| compound | space group | case | theory | mean NN distance [angstrom] | film thickness t from the outermost nuclear positions [angstrom] | shortest interatomic distance [angstrom] |
|---|---|---|---|---|---|---|
| Cd3Mg2Se2Te3 | Cm | (010) surface, 8.9 Å slab | hybrid DFT (HSE06) | 2.636 | 7.429 | 2.515 |